zinc-blende GaP [F-43m], Nb-for-Ga substitution (NbGa), in its lowest form at each charge
functional: HSE06
remark: the spin is unsure; a charge isn't stable at this strain; not checked against measurements
change in formation energy at +2% biaxial strain in the (001) plane in the most favourable orientation (charge -1, Fermi level at the valence band top): -280 meV

o-HfO2 [Pca2_1], In-for-Hf substitution (InHf), net spin 0 μB at charge -1 and 1 μB at charge -2
functional: HISS + one-dimensional multiphonon theory with HSE06 coupling
remark: one charge is never the lowest (negative U); from an extrapolated curve; such values missed their lab check badly, and real capture can be far faster
direct multiphonon capture cross-section at 300 K (electron capture at charge -1): 1.2e-20 cm²

amorphous In-Ga oxide (In:Ga = 1:1), In atom (bonded to 5 O; 3.71 Å from the defect) at an O vacancy (charge +2; the missing O was bonded to 3 Ga; nearest metals Ga at 2.0 Å, Ga at 2.2 Å, Ga at 2.3 Å, Ga at 3.2 Å and In at 3.5 Å)
functional: r2SCAN
remark: not checked against measurements; a learned potential made the glass; without the cell's charged background, about 0.2 eV higher per unit of positive charge; with the core hole its sign may differ
initial-state In 1s binding-energy shift (relative to its element's mean in the defect-free film): -0.14 eV
initial-state In 1s binding-energy shift (relative to the same atom without the defect): -0.07 eV

clean InAs(001)-β2(2×4), reaction Zn(C2H5)2(g) → ZnC2H5* + C2H5* (dissociative adsorption) at the two atoms of one dimer (bare As and bare As), the dimer is a top one, 2.96 nm² cell
functional: r²SCAN+rVV10
Zn-As distance at the transition state (a bond that the reaction forms): 4.17 Å
C-As distance at the transition state (a bond that the reaction forms): 2.44 Å
Zn-C distance at the transition state (a bond that the reaction breaks): 2.41 Å
lower bound on the transition state's imaginary frequency: 192 cm-1

reaction Al(C2H5)(Cp)* → Al(C2H5)* + (Cp)* on Al/Sc-terminated Al3Sc(111)
functional: RPBE//rev-vdW-DF2
activation barrier from the adsorbed reactant: 0.15 eV

bare (010) surface of NiSi (space group Pnma, b < a and b < c), surface Si atom (bonded to 4 Ni, and to N of the adsorbate; level with the adsorbate-free surface's top heavy atom) beside intact adsorbed pyrrole, coverage 0.89 per nm²
functional: r²SCAN ΔSCF on r²SCAN+rVV10 geometries
remark: its lab check passed, but had no case like this; the thin slab distorts; the surface is metastable, as it has a lower form
core-level Si 2p3/2 binding energy (from the Fermi level, calibrated to one measured line): 99.83 eV
core-level Si 2p3/2 binding-energy shift (relative to the substrate's own line): 0.26 eV
initial-state part of the Si 2p3/2 shift (relative to the substrate's own line): 0.30 eV
final-state (screening) part of the Si 2p3/2 shift (relative to the substrate's own line): -0.04 eV

a-In–Ga–Zn–O with cation ratio In:Ga:Zn = 2:1:1, Ga atom (neighbours O at 1.84, 1.92, 1.92 and 2.13 Å; H at 1.70 Å; nearest metal Zn at 3.08 Å; 1.69 Å from the defect) at an O vacancy holding one H (charge 0; as H on metal; the missing O was bonded to 1 In, 1 Ga and 1 Zn; nearest metals Ga at 1.7 Å, Zn at 1.9 Å, In at 2.5 Å, In at 3.7 Å and In at 3.9 Å)
functional: HSE06 on r²SCAN geometries
remark: a learned potential made the glass; it may ionize in a larger cell; this form is never the stable one in HSE06
net s spin on the atom (in its PAW sphere): 0.015 electrons
net p spin on the atom (in its PAW sphere): 0.020 electrons
net d spin on the atom (in its PAW sphere): 0.004 electrons

second transition state in the aqueous oxidation of the Ge-H bond of Ge(SiH3)2(OH)-H (a cluster model of SiGe) by H2O2, 3 further explicit waters, etchant at 1 mol/L, multistep oxidation; at this point: H-O forms, Ge-H breaks and O-O breaks
functional: B3LYP-D4/C-PCM
Ge-H distance (bond to the leaving group): 1.612 Å
magnitude of the imaginary frequency: 726 cm-1

cubic diamond (C), H–S complex (H(i)–S(C)), in its lowest form at each charge
functional: HSE06
transition level above the valence band top at a hydrostatic volume change of -1.5% (0/-1): 5.323 eV
transition level above the valence band top at a hydrostatic volume change of +1.5% (0/-1): 5.241 eV
transition level above the valence band top at -1% strain under uniaxial stress along [110] in the most favourable orientation (0/-1): 5.181 eV
transition level above the valence band top at +1% strain under uniaxial stress along [110] in the most favourable orientation (0/-1): 5.084 eV

monoclinic (P21/c) Hf0.5Zr0.5O2 with Al on 3.12% of cation sites and H on 1.56% of anion sites, stress-free, one quasi-random Zr16Hf15AlO63H cell
functional: HSE06 on r²SCAN+rVV10 geometries
remark: not checked against measurements
highest filled level relative to the polar Pca21 phase's (aligned at the anions): 0.10 eV
lowest empty level relative to the polar Pca21 phase's (aligned at the anions): -0.24 eV

bare Ta(110), Si atom (in ClH2Si; bonded to 2 H and Cl, and to 3 Ta of the surface) of the adsorbed product of the step SiH2Cl2 → SiH2Cl* + Cl*, coverage 0.81 per nm²
functional: r²SCAN ΔSCF on r²SCAN+rVV10 geometries
remark: not checked against measurements; the product may have lower forms
core-level Si 2p3/2 binding-energy shift (relative to Si bonded to 2 H and 2 Cl in gaseous SiH2Cl2, after adding the adsorbate-free surface's work function): -3.88 eV
initial-state part of the Si 2p3/2 shift (relative to Si bonded to 2 H and 2 Cl in gaseous SiH2Cl2, after adding the adsorbate-free surface's work function): -0.35 eV
final-state (screening) part of the Si 2p3/2 shift (relative to Si bonded to 2 H and 2 Cl in gaseous SiH2Cl2, after adding the adsorbate-free surface's work function): -3.53 eV

W-doped Σ7 (321)[-111] symmetric tilt grain boundary in fcc Rh, one solute atom per 0.81 nm²
functional: r2SCAN
remark: not checked against measurements; the host has moments that may be an artifact
free-surface segregation energy from a substitutional site in bulk Rh (negative if bound) (solute at its most stable site on either fracture surface): -0.28 eV

H-capped Si(111) (one H per first-layer Si) functionalized with 7.8 I per nm² by displacement of H, recoil ejection of I from the surface, kick along the outward normal to the I atom, which has 1 I-Si bond to the surface and is outermost, 1.15 nm² cell at 0 K, one trajectory after a recoil of 3.238 eV
functional: r²SCAN molecular dynamics
gain in potential energy (at 23.68 fs): 0.52 eV
gain in potential energy (at 51.5 fs): 1.16 eV
gain in potential energy (at 87.27 fs): 1.94 eV
gain in potential energy (at 131 fs): 2.40 eV
gain in potential energy (at 178.69 fs): 2.16 eV

gaseous FeOF, name: fluorooxoiron
functional: G0W0@ωB97X-D3(BJ)//ωB97X-D3(BJ)
remark: not checked against measurements; a ground state's spin is unsure
binding energy of occupied level 1 (counted from the highest, with levels of like energy grouped): 11.6 eV
binding energy of occupied level 2 (counted from the highest, with levels of like energy grouped): 11.7 eV
binding energy of occupied level 3 (counted from the highest, with levels of like energy grouped): 12.3 eV
binding energy of occupied level 4 (counted from the highest, with levels of like energy grouped): 13.8 eV
binding energy of occupied level 5 (counted from the highest, with levels of like energy grouped): 14.1 eV
binding energy of occupied level 6 (counted from the highest, with levels of like energy grouped): 15.3 eV

MoP [P-6m2], Os diffusion via vacancies, on Mo's site, paired with a vacancy of Mo
functional: optB86b-vdW on r²SCAN geometries
remark: not checked against measurements; a structure wasn't relaxed in its final electronic state; activation energies built on it missed their lab check
migration barrier (within the (001) plane): 3.97 eV
upper bound on the migration barrier (in all three dimensions): 5.61 eV
top of the highest hop in which the guest moves (above the lowest guest-vacancy pair): 2.89 eV

a-In–Ga–Zn–O with cation ratio In:Ga:Zn = 3:1:2, O atom (bonded to 2 In and 2 Zn; 3.06 Å from the defect) at an O vacancy (charge +2; the missing O was bonded to 2 In and 1 Zn; nearest metals Zn at 2.2 Å, In at 2.6 Å, In at 2.6 Å, Zn at 2.9 Å and In at 3.1 Å)
functional: r2SCAN
remark: not checked against measurements; a learned potential made the glass; without the cell's charged background, about 0.2 eV higher per unit of positive charge; with the core hole its sign may differ
initial-state O 1s binding-energy shift (relative to its element's mean in the defect-free film): 0.28 eV
initial-state O 1s binding-energy shift (relative to the same atom without the defect): 0.37 eV

(Sr, Zr)-codoped w-GaN with Sr on 8.33% and Zr on 8.33% of cation sites, stress-free, one quasi-random Ga40Sr4Zr4N48 cell, single domain
functional: r2SCAN
remark: the same calculation in r2SCAN+rVV10 missed its lab check
piezoelectric constant d33: 4.4 pm/V
piezoelectric constant d31: -2.1 pm/V
piezoelectric constant d15: -4.1 pm/V
piezoelectric constant d33,f of a clamped film (along c): 2.94 pm/V

Q³ α-cristobalite SiO2(101) surface (4.9 SiOH nm⁻²), band of the antisymmetric C-H stretch of CH3 bonded to N (the highest in wavenumber of 3 such; 3 modes per cell) at the reacting site after the step Hf-O-H* + SiH(NMe2)3 → Hf-O-SiH(NMe2)2* + HNMe2 (earlier: HfCl4 binds at O-H and loses Cl as HCl, then H2O replaces the grafted group's Cl with OH, releasing HCl (three times)), 1.6 nm² cell
functional: PBEsol
remark: not checked against measurements; the product may have lower forms
infrared intensity (per cell, field normal to the surface): 2.5 km/mol

encounter complex of Ga(CH3)3 and HN(CH3)2 in the gas-phase protolysis yielding Ga(N(CH3)2)(CH3)2 and CH4, singlet
functional: ωB97X-D3(BJ)
entropy at 298 K and 1 bar relative to the separated reactants: -163.3 J/(mol K)
total Hirshfeld charge on the first reactant's atoms: -0.29 e

amorphous In-Zn-O with In:Zn = 1:5, Zn atom (bonded to 4 O at 1.92 to 2.05 Å), defect-free, quenched sample 5
functional: r2SCAN
remark: such values missed their lab check; a learned potential made the glass
quadrupole coupling C_Q of ⁶⁷Zn: 16.9 MHz
field-gradient asymmetry η: 0.48

wurtzite GaN [P6_3mc], B–As complex (BGa–AsN), charge +1, Cs symmetry, local vibrational mode: the 3rd highest of 7, mostly of atoms other than the defect's B, in a phonon gap
functional: HSE06 at r²SCAN's lattice
remark: its lab check passed, but had no case like this
harmonic wavenumber: 499 cm-1

the reaction AlH2(acac)* → AlH2* + acac* on Al/Cu-terminated η2-CuAl(001) (axes b < c < a), acac: acetylacetonate
functional: r²SCAN+rVV10//rev-vdW-DF2
remark: this method puts whole depositions too far uphill
reaction energy (each species adsorbed separately): 0.91 eV

added Ni atom in a-Hf2Si2O5N2, charge +2, mean over cells' lowest sites
functional: r2SCAN
remark: this method missed its lab check; a learned potential made the glass
distance from Ni to its nearest atom: 2.00 Å

gas-phase ion-pair formation e⁻ + Cu(nacnac)(PF3) → Cu(nacnac)⁺ + PF3⁻ + e⁻, nacnac: N,N'-dimethyl-2,4-pentanediiminato
functional: r²SCAN-D4//ωB97X-D3(BJ)
remark: not checked against measurements
thermochemical threshold energy at 0 K: 8.44 eV

hydroxylated α-Al2O3(0001), with 15.3 bridging OH per nm², reaction O-SiH2(NEt2)* + H2O → O-SiH2(OH)* + HNEt2 (co-reactant's ligand exchange; following O-H* + SiH2(NEt2)2 → O-SiH2(NEt2)* + HNEt2; the grafted Si is bonded to one O of the surface), 1.37 nm² cell
functional: r²SCAN+rVV10
highest occupied level of the slab (after the step, with any gaseous product gone, relative to vacuum): -6.06 eV
lowest unoccupied level of the slab (after the step, with any gaseous product gone, relative to vacuum): -0.82 eV
change in the cell's outward dipole (after the step, with any gaseous product gone, from the surface before the step): -0.33 e Å

Cu [Fm-3m], (111) cleavage through a layer of substitutional Bi on Cu sites, 2.01 Bi per nm² or 1 per 9 primitive cells of the plane, neutral cell, cut between atomic planes 2.06 Å apart
functional: r2SCAN
rigid separation energy (at a rigid opening of 0.25 Å): 0.240 J/m²
rigid separation energy (at a rigid opening of 0.45 Å): 0.585 J/m²
rigid separation energy (at a rigid opening of 0.65 Å): 0.944 J/m²
rigid separation energy (at a rigid opening of 0.9 Å): 1.341 J/m²
rigid separation energy (at a rigid opening of 1.4 Å): 1.908 J/m²
rigid separation energy (at a rigid opening of 2.2 Å): 2.345 J/m²

amorphous In-Zn oxide (In:Zn = 1:2), O atom (bonded to 2 In and 2 Zn; 3.20 Å from the defect) at an O vacancy with one H 2.9 Å away (charge -1; as H on metal; the missing O was bonded to 4 Zn; the metals nearest to the vacant site are Zn at 1.5 Å, Zn at 1.6 Å, Zn at 1.8 Å, Zn at 2.3 Å and Zn at 3.2 Å)
functional: HSE06 on r²SCAN geometries
remark: such values missed their lab check; a learned potential made the glass; it may ionize in a larger cell; metals trap two of the electrons, and in HSE06 such forms are almost never as stable as charge +1; the sign means little, as η is near 1
quadrupole coupling C_Q of ¹⁷O: -2.57 MHz

lanthanum–scandium co-doped tetragonal ZrO2 (P42/nmc), on 6.25% and 6.25% of cation sites respectively, with 3.12% of O sites vacant as compensation, stress-free, one quasi-random Zr28La2Sc2O62 cell
functional: r²SCAN+rVV10
remark: this method missed its lab check; the tetragonal cell is distorted, and is tetragonal only on average; the cell is held, and may deform if free; functionals disagree widely
mean static permittivity (at fixed strain): 65.8
lowest principal static permittivity (at fixed strain): 26.6
middle principal static permittivity (at fixed strain): 65.2
highest principal static permittivity (at fixed strain): 105.7

reaction Al(N(CH3)2)2(Cp)* → Al(N(CH3)2)(Cp)* + N(CH3)2* on Al/Cu-terminated θ-CuAl2(101)
functional: optB88-vdW//rev-vdW-DF2
remark: this method puts whole depositions too far uphill; the surface itself rearranges
reaction energy (each species adsorbed separately): -0.21 eV

Pca2₁ Hf0.5Zr0.5O2 with 6.25% Ca on cation sites, compensated by vacancies on 3.12% of O sites, clamped to the polar phase's (111) plane at -2% biaxial strain, in its own lowest orientation, one quasi-random Hf15Zr15Ca2O62 cell
functional: r²SCAN+rVV10
remark: not checked against measurements
energy relative to the polar Pca21 film: 0.0 meV per formula unit

Ge(110), with one H on each top Ge atom, after replacing 4.4 H per nm² by Br, removal of one surface atom as GeBr4(g), 1.36 nm² cell
functional: RPBE//r²SCAN+rVV10
remark: not checked against measurements; an upper bound
removal energy (at the easiest site found, with any ligands taken from the surface): 2.82 eV

interstitial hydrogen in amorphous indium silicon oxide (In:Si = 14:1), mean over sites
functional: HSE06 (relaxed in HSE06) + transition-state theory with r²SCAN prefactors
remark: a learned potential made the glass; not checked against measurements; in r2SCAN it would probably ionise first at some sites
log10 of the lowest-barrier hop's rate per second (charge -1, H moves among the metals, at 100 °C): 2.2
log10 of the lowest-barrier hop's rate per second (charge -1, H moves among the metals, at 250 °C): 5.4
log10 of the lowest-barrier hop's rate per second (charge -1, H moves among the metals, at 400 °C): 7.1